Computed values

Formula	Space group	System	Functional	Remark	Result	experimental value
tetragonal Zn2SeS	P-4m2, tetragonal	-	r2SCAN+rVV10	-	incompressibility 74 GPa	-
tetragonal titanium monosilicide	I41/amd, tetragonal	-	r²SCAN	-	modulus of elasticity in shear 96 GPa; modulus of elasticity in tension 238 GPa	TiSi (Pnma): Young's modulus = 214.84 GPa
BaCa7Mn15BeP16	Cm	(10-1) surface	r²SCAN	may be polar	surface energy per unit area 1.08 J m-2	-
orthorhombic CoFe2Re2WP3	Pnma, orthorhombic	(121) slab	r²SCAN	-	surface energy per unit area 2.22 J m-2	-
monoclinic Sn2KI4Br	P21/c, monoclinic	(010) slab	r²SCAN	-	IP 6.10 eV	-
tetragonal GaMg2LiTe4	I-4, tetragonal	-	r2SCAN+rVV10	-	volume 31.3 Å³ per atom	-
tetragonal Bi3Sn3W23	P4mm, tetragonal	-	r2SCAN+rVV10	-	average surface energy of the equilibrium crystal shape 0.72 J m-2; fraction of the Wulff shape covered by the predominant {hkl} family 83 %; equilibrium crystal shape (ECS) flatness 8.9; elongation of the crystal's equilibrium form 1; Wadell sphericity of the Wulff polyhedron 0.47	-
orthorhombic RuCo	Pmma, orthorhombic	(001) slab	RPBE	-	work function 4.65 eV	-
MgZn3Se4	P-43m	-	r2SCAN+rVV10	-	modulus of elasticity in shear 25 GPa; modulus of elasticity in tension 67 GPa	-
rhombohedral magnesium cyanamide	R-3m, rhombohedral	-	HSE06	-	volume 10.9 Å³ per atom	-
cubic Ni16Dy6Si7	Fm-3m, cubic	-	PBEsol	-	ΔE_f -0.74 eV/atom	-
tetragonal Cu3AsS4	I-42m, tetragonal	(102) slab	r²SCAN	-	surface energy per unit area 0.35 J m-2	-
monoclinic Be2ZnMgSe3S	Pm, monoclinic	-	r2SCAN+rVV10	-	volume 19.7 Å³ per atom	-
rhombohedral Sn7Mn6Sc	R3m, rhombohedral	(0001) slab	r²SCAN	-	surface energy per unit area 0.37 J m-2	-
Ta3Os	Pm-3n	-	r²SCAN	-	incompressibility 262 GPa	-
rhombohedral Al3InNi14Co26NdLiB12	R3m, rhombohedral	-	r²SCAN	-	mass per unit volume 8.07 g/cm^3; formation energy with respect to competing phases 57 meV/atom; density of states at the Fermi energy 0.57 per eV per atom	-
triclinic Hf2Sc4PbO12	P1, triclinic	-	r²SCAN	-	volume 11.8 Å³ per atom	-
monoclinic Ga4SrO7	C2/c, monoclinic	-	r²SCAN	-	mass per unit volume 4.65 g/cm^3; formation energy with respect to competing phases 4 meV/atom; cohesive energy E_c 5.06 eV/atom	-
orthorhombic BeMn23Ba12P24	I222, orthorhombic	-	HSEsol	the magnetic order is undecided	total magnetic moment per atom 0.08 μB/atom	-
cubic Pb2K2O3	I213, cubic	-	HSE06	-	theoretical smallest direct gap 2.36 eV	-
rhombohedral gadolinia	R-3c, rhombohedral	-	r²SCAN	-	ΔE_f -3.67 eV/atom	Gd2O3 (Ia-3): formation enthalpy = -1819.6 kJ/mol, or -3.7718 eV/atom (298.15 K)
hexagonal VScGe	P-62m, hexagonal	ISPIN = 1	r²SCAN	-	volume 17.3 Å³ per atom	-
monoclinic CuTl3Br6	P21/c, monoclinic	-	r2SCAN+U+rVV10	-	incompressibility 29 GPa	-
Rh2O3(II)-type gallium(III) oxide	-	-	the study of doping limits (r2SCAN, against HSE06's band edges)	-	n-type doping limit (E_CBM − E_F) -0.45 eV; Fermi-level limit for hole doping, measured upward from the top of the valence band 1.64 eV; lower of the two doping limits, each measured into the gap from its band edge -0.45 eV	-